DFT results

r2SCAN run on Y6Ge2SiS14 (P3) finished: shear modulus = 30 GPa, Young's modulus = 78 GPa
the study of doping limits (r²SCAN, against HSE06's band edges) run on Al3 C3 Dy1 (No. 194) finished: n-type doping limit below the conduction-band bottom = -1.19 eV, p-type doping limit above the valence-band top = -0.05 eV
HSE06 with spin-orbit coupling run on Cu1 Ga1 S1 Te1 (No. 9) finished: calculated band gap = 1.6 eV
r2SCAN run on Nb3 O10 V1 (No. 12) finished: volume = 15 Å³ per atom
r2SCAN run on C12 Cu1 Ge4 Mo9 Ti6 Zn1 (No. 143), (0001) surface, slab: large finished: adsorption energy of F by r2SCAN = -0.72 eV
r²SCAN+rVV10 run on B4 In1 Mo1 Nb3 (No. 71) finished: shear modulus = 114 GPa, Young's modulus = 289 GPa
r2SCAN run on YSc8GaS10 (P-1) finished: volume = 20 Å³ per atom
r2SCAN run on Al5 C20 N4 P1 Si18 (No. 6) finished: shear modulus = 181 GPa, Young's modulus = 427 GPa